Computed values

amorphous InGaZnO4 of low density (4.75 g/cm³), Zn atom (neighbours O at 1.89, 1.96, 1.96 and 2.07 Å; nearest metal Ga at 2.99 Å; 5.54 Å from the defect) at an O vacancy holding one H (charge 0; as H on metal; the missing O was bonded to 2 In and 1 Zn; nearest metals Zn at 1.7 Å, In at 2.3 Å, In at 2.4 Å, Ga at 3.2 Å and Ga at 3.7 Å) | r2SCAN meta-GGA (remark: a learned potential made the glass; this form is never the stable one in HSE06) | s-channel spin population in the atom's projector augmented-wave sphere 0.003 electrons | p component of the local spin magnetization in the PAW sphere 0.003 electrons | d component of the site-projected spin magnetisation (PAW sphere) 0.003 electrons